Calculated properties

- Ta3W2C5 (R-3m): r²SCAN length of lattice vector a 3.131 angstrom, lattice parameter c 38.37 angstrom, density 14.85 g/cm3, mean NN distance 2.202 angstrom, shortest Ta–neighbor distance in the first coordination shell 2.220 angstrom, longest Ta–X distance (X = first-shell neighbor) 2.231 angstrom
- Sn4AgAu2Co (P2/m, No. 10): PBEsol length of lattice vector a 5.411 angstrom, lattice constant b 4.154 angstrom, lattice parameter c 7.348 angstrom, density 10.42 g/cm3, mean NN distance 2.651 angstrom, angle between the a and c axes of the conventional cell 91.64 °